Cr1 Fe3 O16 V4 in C2, monoclinic / r2SCAN+U / E_f(V_O) at the surface 2.09 eV
delafossite copper gallium oxide in R-3m, rhombohedral / the study of doping limits (r2SCAN, against HSE06's band edges) / E_CBM − E_pin for n-type doping 0.64 eV / VBM-referenced Fermi energy at the hole-doping limit -0.70 eV / lower of the n-type and p-type doping limits -0.70 eV
defect chalcopyrite HgAl2Se4 / hybrid DFT (HSE06) / calculated smallest direct gap 2.46 eV
Ba1 Bi2 O4 in C2/m, monoclinic, carbon interstitial defect (C(i)) / r2SCAN+rVV10, against HSE06's band edges / donor ionisation energy (E_C − E_D) 1.01 eV / distance of the deepest charge transition level from the closer band edge 1.65 eV
Ru5 V4 Zn1 in P4/mmm, tetragonal / DFT (r2SCAN) / calculated band gap E_g 0.0 eV
Cr1 Cu16 Ga15 S8 Se24 in P1, triclinic / DFT (r2SCAN) / formation energy per atom -0.6 eV per atom
La2ZrO5 in Pnma / r2SCAN+rVV10 / incompressibility 122 GPa
Pd2B in Pnnm, (110) surface / DFT (r2SCAN) / γ_surf 1.5 J/m²
Pt3Sn2 in Cmcm, (100) surface / DFT (r2SCAN) / γ_surf 1.1 J/m²
Co9Ge4B2 in I-42m, interstitial S / DFT (r2SCAN) / change in cell volume induced by one extra sulfur atom 17.3 Å³ / ΔM_tot of the cell on adding one S atom 2.23 μ_B
Cu5Si (pentacopper silicide) in P-62m, hexagonal, (11-20)-oriented surface / r2SCAN+rVV10 / γ_surf 1.6 J/m²
C2 Hf1 Ti1 in R-3m, rhombohedral / DFT (r2SCAN) / density ρ 9.17 g/cm^3 / signed distance to the hull of all other phases (positive above) 47 meV per atom / atomization energy per atom 7.55 eV per atom / Fermi-level density of states 0.12 per eV per atom